According to PBEsol, Al₂PAs [R3m] has a min. optical phonon freq. at Γ (imag. as negative) of 85.15 cm-1.
According to LDA, HfTiN2 [P-6m2] has a min. optical phonon freq. at Γ (imag. as negative) of 197.3 cm-1.
According to PET-OMat-S (machine-learned potential), FeLiN [P6₃mc] has a min. optical phonon freq. at Γ (imag. as negative) of 58.41 cm-1.
At the PET-OMAD-S (machine-learned potential) level, HgCd₂Be₂Te₅ [R3m] shows a min. optical phonon freq. at Γ (imag. as negative) of 16.95 cm-1.
At the PET-OMAD-S (machine-learned potential) level, In₂ScYN₄ [C2/m] shows a min. optical phonon freq. at Γ (imag. as negative) of 121.2 cm-1.
According to Stillinger-Weber (force field), Cd₃SSeTe [Cm] has a min. optical phonon freq. at Γ (imag. as negative) of 77.53 cm-1.
At the LDA level, ZnHgSeTe [P3m1] shows a min. optical phonon freq. at Γ (imag. as negative) of 21.38 cm-1.
According to PET-OMAD-S+D3(BJ) (machine-learned potential), InSb₃Te₆ [Pm] has a min. optical phonon freq. at Γ (imag. as negative) of 48.70 cm-1.
At the PBEsol level, Al₄CuRu [R3̄m] shows a min. optical phonon freq. at Γ (imag. as negative) of 93.42 cm-1.
At the PET-OMat-S (machine-learned potential) level, Ta₃Ge₂Si₄ [C222] shows a min. optical phonon freq. at Γ (imag. as negative) of 97.54 cm-1.
At the MACE-MPA-0 (machine-learned potential) level, In₂AlSc₃N₆ [C2/m] shows a min. optical phonon freq. at Γ (imag. as negative) of -192.9 cm-1.
According to PBEsol, AlGaNiRu [P4mm] has a min. optical phonon freq. at Γ (imag. as negative) of 150.7 cm-1.
At the rigid-ion Morse (force field) level, AlScO₃ [R3c] shows a min. optical phonon freq. at Γ (imag. as negative) of 216.1 cm-1.
At the PET-OMAD-S+D3(BJ) (machine-learned potential) level, MoW₃S₇Te [Cm] shows a min. optical phonon freq. at Γ (imag. as negative) of 45.96 cm-1.
According to r2SCAN, FeTeS [Pmn21] has a min. optical phonon freq. at Γ (imag. as negative) of 127.1 cm-1.
At the PET-MAD-S 1.6 (machine-learned potential) level, HgCd₂MgSe₄ [Cm] shows a min. optical phonon freq. at Γ (imag. as negative) of 25.56 cm-1.
At the PET-OMat-S (machine-learned potential) level, Fe₂SeTe [P6̄m2] shows a min. optical phonon freq. at Γ (imag. as negative) of 83.34 cm-1.
At the MACE-MPA-0 (machine-learned potential) level, Cd5S2Se2Te [I-4m2] shows a min. optical phonon freq. at Γ (imag. as negative) of 31.16 cm-1.
At the PET-OMat-S (machine-learned potential) level, NbTaN₂ [Amm2] shows a min. optical phonon freq. at Γ (imag. as negative) of 163.1 cm-1.
At the PBEsol level, Ti₂HfN₃ [P3̄m1] shows a min. optical phonon freq. at Γ (imag. as negative) of 146.4 cm-1.
At the SevenNet-0 (machine-learned potential) level, ScZnAlO4 [R3m] shows a min. optical phonon freq. at Γ (imag. as negative) of 107.6 cm-1.
According to PBEsol, RuWTa₂ [P4/mmm] has a min. optical phonon freq. at Γ (imag. as negative) of 100.7 cm-1.
According to PBEsol, ScYN₂ [C2/m] has a min. optical phonon freq. at Γ (imag. as negative) of 98.59 cm-1.
According to PET-OMAD-S (machine-learned potential), In₆As₅Sb [Cm] has a min. optical phonon freq. at Γ (imag. as negative) of 39.58 cm-1.